Computed values

We ran PBE+D3(BJ) on BiAsF₁₀ (P4/m) (remark: doubtful: the cell and its end members may not have kept one structure) and found that its mixing energy relative to BiF₅ and AsF₅ in the I4/m structure is 32.51 meV per atom.